DFT results

HSE06 gives Mg₃InGaO₆ (space group #160) a theoretical min. direct gap of 3.89 eV and a theoretical band gap in the presence of spin-orbit coupling of 3.79 eV.